First-principles data

| Crystal | System | Method | Remark | Result |
|---|---|---|---|---|
| gaseous InF3(CO) | name: carbonyltrifluoroindium | G0W0@ωB97X-D3(BJ)//ωB97X-D3(BJ) | - | binding energy of occupied level 1, counted from the highest, with levels of like energy grouped 13.8 eV |
| gaseous MoCl4(PMe3) | name: tetrachloro(trimethylphosphine)molybdenum | G0W0@ωB97X-D3(BJ)//ωB97X-D3(BJ) | not checked against measurements | binding energy of occupied level 1, counted from the highest, with levels of like energy grouped 8.5 eV; binding energy of occupied level 2, counted from the highest, with levels of like energy grouped 9.7 eV; binding energy of occupied level 3, counted from the highest, with levels of like energy grouped 10.3 eV; binding energy of occupied level 4, counted from the highest, with levels of like energy grouped 10.7 eV; binding energy of occupied level 5, counted from the highest, with levels of like energy grouped 11.5 eV; binding energy of occupied level 6, counted from the highest, with levels of like energy grouped 12.1 eV |